{"formula": "Ti₂V₃Si₄", "sg": "P2₁/c", "case": "(100) facet, 12.1 Å thick layer", "xc": "r2SCAN meta-GGA", "DOS within ~0.2 eV of EF [states/eV per atom]": 0.499}
{"formula": "Zr₃CoSi₂", "sg": "Pnma", "case": "(001) facet, 10.3 Å thick layer", "xc": "HSEsol", "DOS within ~0.2 eV of EF [states/eV per atom]": 0.564}
{"formula": "WMo₂CrN₄", "sg": "P-6m2", "case": "(11-20) facet, 5.6 Å thick layer", "xc": "DFT (PBEsol)", "remark": "doubtful", "DOS within ~0.2 eV of EF [states/eV per atom]": 0.636}
{"formula": "LaPdCuGa", "sg": "R3m", "case": "(11-20) facet, 6.5 Å thick layer", "xc": "AM05", "DOS within ~0.2 eV of EF [states/eV per atom]": 0.733}
{"formula": "CsRu₂As₂", "sg": "I4/mmm", "case": "(101) facet, 15.5 Å thick layer", "xc": "DFT (PBEsol)", "DOS within ~0.2 eV of EF [states/eV per atom]": 0.721}
{"formula": "La2IrRhB2N2", "sg": "P-4m2", "case": "(001) surface, 15.0 Å film", "xc": "r²SCAN+SOC", "DOS within ~0.2 eV of EF [states/eV per atom]": 0.215}
{"formula": "FeCoHfSi2", "sg": "I-4m2", "case": "(100) surface, 3.8 Å film", "xc": "r2SCAN meta-GGA", "DOS within ~0.2 eV of EF [states/eV per atom]": 0.257, "spin polarization around the Fermi energy [%]": 13.89, "maximum spin magnetic moment on a single atom [μ_B]": 2.753}
{"formula": "Au₂In₂SnBi", "sg": "R3m", "case": "(11-20) facet, 9.3 Å thick layer", "xc": "r²SCAN+SOC", "DOS within ~0.2 eV of EF [states/eV per atom]": 0.443}
{"formula": "Ag3Cu", "sg": "P-6m2", "case": "(11-20) surface, 7.0 Å film", "xc": "r²SCAN+D4", "remark": "doubtful: the cells may differ in a second way, such as a distortion that only some of them made, so their differences needn't come from the stated change", "DOS within ~0.2 eV of EF [states/eV per atom]": 0.295}
{"formula": "TaNb2", "case": "(001) film, about 10 Å thick", "xc": "HSE06 hybrid DFT", "DOS within ~0.2 eV of EF [states/eV per atom]": 0.621}
{"formula": "Co₂Ag", "sg": "P-3m1", "case": "(10-11) facet, 6.7 Å thick layer", "xc": "r2SCAN meta-GGA", "DOS within ~0.2 eV of EF [states/eV per atom]": 0.708, "spin polarization around the Fermi energy [%]": -63.31, "maximum spin magnetic moment on a single atom [μ_B]": 2.032}
{"formula": "Cu4Al3", "sg": "R3m", "case": "(11-20) surface, 6.8 Å film", "xc": "DFT (PBEsol)", "DOS within ~0.2 eV of EF [states/eV per atom]": 0.321}